Computed values

r2SCAN+rVV10 gives HgSbAsS4 (P1) a net magnetic moment μ of 0.0 Bohr magnetons per atom.
HSE06 gives spinel Sn2SiN4 a formation energy from the elements of 0.0 eV/atom.
r2SCAN+rVV10 predicts that SnZrRb2Te4 (C2/c) has an atomic volume of 38 Å^3/atom.
HSE06 predicts that Li2CaGeO4 (I-42m) has a net magnetic moment μ of 0.0 Bohr magnetons per atom.
PBEsol, at 300 K with vibrations gives AlPmSi (I4_1md) an atomic volume at 300 K with phonon contributions (PBEsol) of 21.01 Å^3/atom.
an optimally tuned hybrid with spin-orbit coupling gives PSeCl (P2_1/c) a calculated energy band gap of 3.5 eV.
r2SCAN gives tetragonal niobium oxyphosphate a calculated energy band gap of 3.8 eV.
r2SCAN predicts that RhYH3 (Cmcm) has an atomic volume of 10 Å^3/atom.